Simulation summary

Within DFT-HSE06, wurtzite-stannite Cu<sub>2</sub>CdSiSe<sub>4</sub> is found to have a lattice thermal conductivity in its best direction at 300 K by the Boltzmann equation in HSE06 of 3.28 W/(m K).

Mg4 N4 Ti1 [Cmcm, no. 63] (temperature: 300) was studied in DFT-HSE06, where its lattice thermal conductivity in its best direction at 300 K by the Boltzmann equation in HSE06 equals 14.89 W/(m K), its mean lattice thermal conductivity with one isotope of each element at 300 K by the Boltzmann equation in HSE06 equals 13.82 W/(m K), its share of the heat-carrying phonons' scattering that is by four-phonon collisions at 300 K by the Boltzmann equation in HSE06 equals 3.4 %, its free path beyond which half of the heat is carried at 300 K by the Boltzmann equation in HSE06 equals 57.1 nm, its lattice thermal conductivity along a at 300 K by the Boltzmann equation in HSE06 equals 11.88 W/(m K) and its lattice thermal conductivity along b at 300 K by the Boltzmann equation in HSE06 equals 14.04 W/(m K).

Within DFT-HSE06, Sc2GeSe [I41/amd] (temperature: 300, grain: 20) (remark: without scattering by electrons; metallic, and in good metals electrons carry most of the heat; the lattice part leaves out scattering by electrons, so may be too high) is found to have a lattice thermal conductivity in its best direction at 300 K by the Boltzmann equation in HSE06 of 25.60 W/(m K), a mean lattice thermal conductivity with one isotope of each element at 300 K by the Boltzmann equation in HSE06 of 24.40 W/(m K), a lattice thermal conductivity along a at 300 K by the Boltzmann equation in HSE06 of 25.60 W/(m K), a lattice thermal conductivity along b at 300 K by the Boltzmann equation in HSE06 of 25.60 W/(m K) and a lattice thermal conductivity along c at 300 K by the Boltzmann equation in HSE06 of 15.79 W/(m K).

Al2 Be1 N4 Si1 [I-42m, no. 121] was studied in DFT-HSE06, where its lattice thermal conductivity in its best direction at 300 K by the Boltzmann equation in HSE06 equals 126.62 W/(m K).

Within DFT-HSE06, Dy3 Te2 Tl1 [Immm, no. 71] (temperature: 300) (remark: without scattering by electrons; metallic, and in good metals electrons carry most of the heat; the lattice part leaves out scattering by electrons, so may be too high) is found to have a lattice thermal conductivity in its best direction at 300 K by the Boltzmann equation in HSE06 of 14.22 W/(m K), a mean lattice thermal conductivity with one isotope of each element at 300 K by the Boltzmann equation in HSE06 of 9.72 W/(m K), a lattice thermal conductivity along a at 300 K by the Boltzmann equation in HSE06 of 7.51 W/(m K), a lattice thermal conductivity along b at 300 K by the Boltzmann equation in HSE06 of 14.22 W/(m K) and a lattice thermal conductivity along c at 300 K by the Boltzmann equation in HSE06 of 7.10 W/(m K).

Within DFT-HSE06, Cu1 Ga1 S1 Se1 [I2<sub>1</sub>2<sub>1</sub>2<sub>1</sub>, no. 24] is found to have a lattice thermal conductivity in its best direction at 300 K by the Boltzmann equation in HSE06 of 6.71 W/(m K).

chalcopyrite AgAlTe<sub>2</sub> (temperature: 300) was studied in DFT-HSE06, where its lattice thermal conductivity in its best direction at 300 K by the Boltzmann equation in HSE06 equals 2.01 W/(m K), its mean lattice thermal conductivity with one isotope of each element at 300 K by the Boltzmann equation in HSE06 equals 1.98 W/(m K), its share of the heat-carrying phonons' scattering that is by four-phonon collisions at 300 K by the Boltzmann equation in HSE06 equals 21.6 %, its free path beyond which half of the heat is carried at 300 K by the Boltzmann equation in HSE06 equals 88.0 nm, its lattice thermal conductivity along a at 300 K by the Boltzmann equation in HSE06 equals 2.01 W/(m K) and its lattice thermal conductivity along b at 300 K by the Boltzmann equation in HSE06 equals 2.01 W/(m K).

orthorhombic MgGeN<sub>2</sub> was studied in DFT-HSE06, where its lattice thermal conductivity in its best direction at 300 K by the Boltzmann equation in HSE06 equals 69.41 W/(m K).

Within DFT-HSE06, Ga1 O3 Si1 [P-31m, no. 162] (temperature: 300) is found to have a lattice thermal conductivity in its best direction at 300 K by the Boltzmann equation in HSE06 of 50.75 W/(m K), a mean lattice thermal conductivity with one isotope of each element at 300 K by the Boltzmann equation in HSE06 of 44.69 W/(m K), a share of the heat-carrying phonons' scattering that is by four-phonon collisions at 300 K by the Boltzmann equation in HSE06 of 2.5 %, a free path beyond which half of the heat is carried at 300 K by the Boltzmann equation in HSE06 of 309.8 nm, a lattice thermal conductivity along a at 300 K by the Boltzmann equation in HSE06 of 50.75 W/(m K) and a lattice thermal conductivity along b at 300 K by the Boltzmann equation in HSE06 of 50.75 W/(m K).

Within DFT-HSE06, zircon-type NdVO<sub>4</sub> (temperature: 300) is found to have a lattice thermal conductivity in its best direction at 300 K by the Boltzmann equation in HSE06 of 10.13 W/(m K), a mean lattice thermal conductivity with one isotope of each element at 300 K by the Boltzmann equation in HSE06 of 8.64 W/(m K), a share of the heat-carrying phonons' scattering that is by four-phonon collisions at 300 K by the Boltzmann equation in HSE06 of 6.0 %, a free path beyond which half of the heat is carried at 300 K by the Boltzmann equation in HSE06 of 43.0 nm, a lattice thermal conductivity along a at 300 K by the Boltzmann equation in HSE06 of 7.80 W/(m K) and a lattice thermal conductivity along b at 300 K by the Boltzmann equation in HSE06 of 7.80 W/(m K).

Within DFT-HSE06, Be1 Hg1 S2 [I-42d, no. 122] is found to have a lattice thermal conductivity in its best direction at 300 K by the Boltzmann equation in HSE06 of 2.79 W/(m K).

Within DFT-HSE06, TlYTe4 [P4/nbm] is found to have a lattice thermal conductivity in its best direction at 300 K by the Boltzmann equation in HSE06 of 0.75 W/(m K).

Within DFT-HSE06, wurtzite MgSe [P63mc] (temperature: 300) is found to have a lattice thermal conductivity in its best direction at 300 K by the Boltzmann equation in HSE06 of 26.23 W/(m K), a mean lattice thermal conductivity with one isotope of each element at 300 K by the Boltzmann equation in HSE06 of 25.73 W/(m K), a share of the heat-carrying phonons' scattering that is by four-phonon collisions at 300 K by the Boltzmann equation in HSE06 of 18.0 %, a free path beyond which half of the heat is carried at 300 K by the Boltzmann equation in HSE06 of 85.5 nm, a lattice thermal conductivity along a at 300 K by the Boltzmann equation in HSE06 of 22.18 W/(m K) and a lattice thermal conductivity along b at 300 K by the Boltzmann equation in HSE06 of 22.18 W/(m K).

Within DFT-HSE06, MgCdZn2S4 [I-42m] is found to have a lattice thermal conductivity in its best direction at 300 K by the Boltzmann equation in HSE06 of 11.97 W/(m K) and a rise in the lattice thermal conductivity in HSE06 at 300 K with one isotope of each element of 3.5 %.

Within DFT-HSE06, Mo1 O12 Y6 [R-3, no. 148] (temperature: 300) is found to have a lattice thermal conductivity in its best direction at 300 K by the Boltzmann equation in HSE06 of 3.76 W/(m K), a mean lattice thermal conductivity with one isotope of each element at 300 K by the Boltzmann equation in HSE06 of 3.17 W/(m K), a share of the heat-carrying phonons' scattering that is by four-phonon collisions at 300 K by the Boltzmann equation in HSE06 of 12.3 %, a free path beyond which half of the heat is carried at 300 K by the Boltzmann equation in HSE06 of 28.0 nm, a lattice thermal conductivity along a at 300 K by the Boltzmann equation in HSE06 of 2.87 W/(m K) and a lattice thermal conductivity along b at 300 K by the Boltzmann equation in HSE06 of 2.87 W/(m K).

InSnTe [R-3m] (temperature: 300) was studied in HSE06+D3, where its lattice thermal conductivity in its best direction at 300 K by the Boltzmann equation in HSE06 equals 6.34 W/(m K), its mean lattice thermal conductivity with one isotope of each element at 300 K by the Boltzmann equation in HSE06 equals 4.87 W/(m K), its share of the heat-carrying phonons' scattering that is by four-phonon collisions at 300 K by the Boltzmann equation in HSE06 equals 14.5 %, its free path beyond which half of the heat is carried at 300 K by the Boltzmann equation in HSE06 equals 67.7 nm, its lattice thermal conductivity along a at 300 K by the Boltzmann equation in HSE06 equals 6.34 W/(m K) and its lattice thermal conductivity along b at 300 K by the Boltzmann equation in HSE06 equals 6.34 W/(m K).

Within DFT-HSE06, Hg1 Mg3 S4 [Pmn2<sub>1</sub>, no. 31] (temperature: 300) is found to have a lattice thermal conductivity in its best direction at 300 K by the Boltzmann equation in HSE06 of 5.07 W/(m K), a mean lattice thermal conductivity with one isotope of each element at 300 K by the Boltzmann equation in HSE06 of 4.80 W/(m K), a share of the heat-carrying phonons' scattering that is by four-phonon collisions at 300 K by the Boltzmann equation in HSE06 of 17.3 %, a free path beyond which half of the heat is carried at 300 K by the Boltzmann equation in HSE06 of 80.0 nm, a lattice thermal conductivity along a at 300 K by the Boltzmann equation in HSE06 of 5.07 W/(m K) and a lattice thermal conductivity along b at 300 K by the Boltzmann equation in HSE06 of 4.06 W/(m K).

Mg3 Nb2 O8 [C2/c, no. 15] (temperature: 300) was studied in DFT-HSE06, where its lattice thermal conductivity in its best direction at 300 K by the Boltzmann equation in HSE06 equals 6.32 W/(m K), its mean lattice thermal conductivity with one isotope of each element at 300 K by the Boltzmann equation in HSE06 equals 5.12 W/(m K), its share of the heat-carrying phonons' scattering that is by four-phonon collisions at 300 K by the Boltzmann equation in HSE06 equals 5.0 %, its free path beyond which half of the heat is carried at 300 K by the Boltzmann equation in HSE06 equals 26.9 nm, its lattice thermal conductivity along a at 300 K by the Boltzmann equation in HSE06 equals 4.21 W/(m K) and its lattice thermal conductivity along b at 300 K by the Boltzmann equation in HSE06 equals 4.84 W/(m K).

PtVO4 [Cmmm] (temperature: 300) was studied in DFT-HSE06 (remark: without scattering by spins), where its lattice thermal conductivity in its best direction at 300 K by the Boltzmann equation in HSE06 equals 77.17 W/(m K), its mean lattice thermal conductivity with one isotope of each element at 300 K by the Boltzmann equation in HSE06 equals 48.38 W/(m K), its lattice thermal conductivity along a at 300 K by the Boltzmann equation in HSE06 equals 35.21 W/(m K), its lattice thermal conductivity along b at 300 K by the Boltzmann equation in HSE06 equals 31.83 W/(m K) and its lattice thermal conductivity along c at 300 K by the Boltzmann equation in HSE06 equals 77.17 W/(m K).

Within DFT-HSE06, O6 Pb1 Ti2 [C2/m, no. 12] is found to have a lattice thermal conductivity in its best direction at 300 K by the Boltzmann equation in HSE06 of 6.79 W/(m K).

Al1 F1 Ge1 Sr1 [P3m1, no. 156] (temperature: 300, grain: 20) was studied in DFT-HSE06, where its lattice thermal conductivity in its best direction at 300 K by the Boltzmann equation in HSE06 equals 3.98 W/(m K), its mean lattice thermal conductivity with one isotope of each element at 300 K by the Boltzmann equation in HSE06 equals 3.82 W/(m K), its share of the heat-carrying phonons' scattering that is by four-phonon collisions at 300 K by the Boltzmann equation in HSE06 equals 11.9 %, its free path beyond which half of the heat is carried at 300 K by the Boltzmann equation in HSE06 equals 27.7 nm, its lattice thermal conductivity along a at 300 K by the Boltzmann equation in HSE06 equals 3.98 W/(m K) and its lattice thermal conductivity along b at 300 K by the Boltzmann equation in HSE06 equals 3.98 W/(m K).

Ba2 Cu2 O10 Pt1 Sr1 Y2 [C2/m, no. 12] (temperature: 300) was studied in DFT-HSE06 (remark: without scattering by spins), where its lattice thermal conductivity in its best direction at 300 K by the Boltzmann equation in HSE06 equals 3.62 W/(m K), its mean lattice thermal conductivity with one isotope of each element at 300 K by the Boltzmann equation in HSE06 equals 3.19 W/(m K), its lattice thermal conductivity along a at 300 K by the Boltzmann equation in HSE06 equals 2.95 W/(m K), its lattice thermal conductivity along b at 300 K by the Boltzmann equation in HSE06 equals 3.62 W/(m K) and its lattice thermal conductivity along c at 300 K by the Boltzmann equation in HSE06 equals 3.25 W/(m K).

Within DFT-HSE06, Sr4SnN4 [P-1] is found to have a lattice thermal conductivity in its best direction at 300 K by the Boltzmann equation in HSE06 of 3.07 W/(m K).

Within DFT-HSE06, In1 Mg2 N4 Sb1 [Pmn2<sub>1</sub>, no. 31] is found to have a lattice thermal conductivity in its best direction at 300 K by the Boltzmann equation in HSE06 of 62.60 W/(m K).